Simulation summary

At the r²SCAN level, an In atom (bonded to 6 O; to 5 O without the defect; 2.73 Å from the defect) at interstitial H (charge -1; as a hydroxyl; nearest metals Ga at 2.6 Å, In at 2.7 Å, In at 2.7 Å, In at 2.9 Å and Zn at 3.0 Å) in low-density non-crystalline InGaZnO4 (mass density 5.24 g/cm³) (remark: not checked against measurements; a learned potential made the glass; metals trap two of the electrons, and in HSE06 such forms are almost never as stable as charge +1; includes a lasting rearrangement of the glass; without the cell's charged background, about 0.2 eV higher per unit of positive charge; with the core hole its sign may differ) shows an initial-state In 1s binding-energy shift (relative to its element's mean in the defect-free film) of 0.08 eV and an initial-state In 1s binding-energy shift (relative to the same atom without the defect) of -0.02 eV.